Calculated properties

crystal	case	method	remark	(+1/0) charge transition level above the VBM of Si0.25Ge0.75 [eV]
interstitial H near the interface of SiO2 on relaxed Si0.25Ge0.75(001)	0.6 Å deep in Si0.25Ge0.75 from interface 2, bonded to 2 Si in the +1 charge state and to 1 Si in the -1 state	TASK	one site in one model; a metastable level in HSE06; its rebonding leaves an atom further out short of a bond; the same calculation in HSE06 missed its lab check	0.40